At the rev-vdW-DF2 level, the band of the bend of CH bonded to two C and Ru (mixed with the C-C stretch of CH bonded to two C and Ru; the highest in wavenumber of 7 such; one mode per cell) at the reacting site after the step C5H5* → C5H4* + H* (earlier: Cp is adsorbed alone) on clean Ru(0001) (1.0 nm² cell) (remark: not checked against measurements; the product may have lower forms) shows an infrared intensity (per cell, field normal to the surface) of 0.0 km/mol.

At the r2SCAN+rVV10 level, Pca2₁ Hf₀.₅Zr₀.₅O₂ with 12.5% Gd on cation sites, compensated by vacancies on 3.12% of O sites ((001) film at 0% biaxial strain, one quasi-random Hf14Zr14Gd4O62 cell, lowest unconstrained path found for polarization reversal in 32 formula units) (remark: 4f levels left out) shows a volume per cation site (at the transition state) of 34.76 Å³ and a theoretical band gap (at the transition state) of 4.13 eV.

According to r2SCAN ΔSCF, an O atom (neighbours Ga at 1.86 Å (which has 3 O), Ga at 1.91 Å (5 O), Ga at 1.96 Å (5 O); 2.92 Å from the defect) at interstitial H (charge -1; as H on metal; nearest metals Ga at 1.5 Å, Ga at 2.5 Å, Ga at 2.8 Å, Ga at 2.9 Å and Ga at 2.9 Å) in amorphous Ga-Zn oxide (Ga:Zn = 5:1) (remark: not checked against measurements; a learned potential made the glass; usually not the lowest form at this charge; includes a lasting rearrangement of the glass; without the cell's charged background, about 0.2 eV higher per unit of positive charge) has a core-level O 1s binding-energy shift (relative to its element's mean in the defect-free film) of -0.58 eV.

At the r2SCAN-D4/SMD//B3LYP-D4 level, the aqueous cleavage of the Ge-Ge bond of Ge(GeH3)(OH)2-GeH3 (a cluster model of germanium) by HF (no further explicit waters, etchant at 1 mol/L, direct path with no adduct) (remark: this method missed its lab check; ωB97M-V's barriers for Ge and SiGe are far above those from measured etch rates) shows a Gibbs energy barrier at 25 °C (largest rise from the reactants or any minimum reached first) of 160.7 kJ/mol and a log10 of the Eyring rate per bond in s⁻¹ (25 °C, 1 mol/L of etchant) of -15.4.

At the r²SCAN level, substitutional Ta on the Rh site (Ta_{Rh}) in cubic RhAl in Pm-3m, cubic shows a Bader charge of Ta of -0.87 e, a magnetic moment of Ta of 1.08 μB, a relaxation volume of 7.5 Å³, a shortest Ta-Al distance of 2.65 Å and a shortest Ta-Rh distance of 3.00 Å.

According to r2SCAN-D4/SMD//B3LYP-D4, the aqueous cleavage of the Si-H bond of Si-H on the dimer of a nine-atom cage cut from Si(100) and capped with H (a cluster model of silicon) by OH⁻ with N(CH3)4⁺ (3 further explicit waters, etchant at 1 mol/L, its parts already together, an alternative to the lowest path found, associative path) (remark: this method missed its lab check) has a Gibbs energy barrier at 25 °C (largest rise from the reactants or any minimum reached first) of 60.8 kJ/mol.

According to r²SCAN, interstitial H in NbB2 in P6/mmm (most stable site, H next to 1 B) (remark: the real crystal is probably full of vacancies, unlike this ideal one) has a shortest H-B distance of 1.42 Å and a distance of H from the nearest ideal B site of 1.36 Å.

According to TASK on r2SCAN+rVV10 geometries, Mo-site-doped 2H-MoSe₂ (P63/mmc) with an atomic ratio Mn/(Mo + Mn) of 4.17% (6.7×10²⁰ cm⁻³) (bulk layered crystal, periodic array of neutral dopants, at the undoped r2SCAN+rVV10 lattice, site symmetry mm2, no spin-orbit coupling) (remark: not checked against measurements) has a theoretical band gap of the undoped host of 1.223 eV.

At the r2SCAN + T-matrix level, substitutional K on the Al site (K_{Al}) in AlN (charge -2) (remark: not checked against measurements; the defect's scattering is probably a little low; a charged defect's resonance can depend on the cell's size) shows a lowest resonant phonon-scattering frequency (sharp or broad, from the scattering phase shifts) of 4.0 THz.

At the LAK with a full core hole on r2SCAN geometries level, an O atom (of a hydroxyl; neighbours In at 2.24 Å (which has 6 O), In at 2.40 Å (6 O), In at 2.47 Å (6 O); H at 0.977 Å; 0.98 Å from the defect) at interstitial H (charge +1; as a hydroxyl; nearest metals In at 2.4 Å, In at 2.6 Å, In at 2.6 Å, In at 2.8 Å and In at 2.9 Å) in a-In-Ga-O (cation ratio In:Ga = 3:1) (remark: such values missed their lab check; a learned potential made the glass) shows a shift of the onset of the O K-edge absorption (relative to the same atom without the defect) of 1.81 eV and a shift of the centroid of the O K-edge absorption (relative to the same atom without the defect) of 0.89 eV.

At the PBEsol ΔSCF on r2SCAN+rVV10 geometries level, a C atom (bonded to 3 H and C; one of 2 alike) of intact adsorbed ZnEt2 on hydroxylated (0001) surface of wurtzite ZnO with 5.6 bridging OH groups per nm² (coverage 0.92 per nm²) (remark: its lab check passed, but had no case like this; the slab has an unscreened polarization field; the slab's own field lowers the top's lines by roughly 0.2 eV against the substrate's; at best metastable, as a reacted form is lower; a bond of the surface opens) shows a core-level C 1s binding energy (from the vacuum level of the adsorbate-free surface, calibrated to one measured line) of 288.24 eV.

At the HSE level, S on Si's site next to Te on Si's site in diamond cubic Si in Fd-3m (net spin 0 μB at charge +2 and 1 μB at charge +1) shows a mass-weighted displacement ΔQ between the charge states (+2/+1) of 0.50 amu^½ Å and a largest displacement of an atom between the charge states (+2/+1) of 0.03 Å.